Simulation summary

- RbAuCl<sub>2</sub> (I-42m): r2SCAN+rVV10 bulk modulus 17 GPa